Simulation summary

1. NaCdIrH6 (F-43m), on the lattice of NaMgIrH6: r2SCAN (remark: without LO-TO splitting) highest zone-center phonon 2166 cm⁻¹
2. Ga₅N₂PAs₂ (Cm, #8): r2SCAN (remark: without LO-TO splitting) highest zone-center phonon 569 cm⁻¹